First-principles data

crystal	space group	case	theory	result
tetragonal Ba<sub>4</sub>CaTe<sub>5</sub>	No. 139	(110) biaxial strain, ε = +2.4%	HSE06 hybrid DFT	lattice constant a 4.957 Å; lattice constant c 35.35 Å; density 4.695 g/cm³; mean distance to the nearest neighbour 3.405 Å; shortest distance from Te to its first shell of neighbours 3.328 Å; longest distance from Te to its first shell of neighbours 3.681 Å
rhombohedral In<sub>2</sub>Ga<sub>3</sub>P<sub>3</sub>As<sub>2</sub>	No. 160	-	HSE06 hybrid DFT	volume 23.5 Å³ per atom
inverse spinel magnesium orthostannate	No. 74	-	PET-OMAD-S+D3(BJ) (machine-learned potential)	volume 11.4 Å³ per atom
monoclinic LaLuS<sub>2</sub>F<sub>2</sub>	No. 12	-	PET-MAD-S 1.6 (machine-learned potential)	volume 17.8 Å³ per atom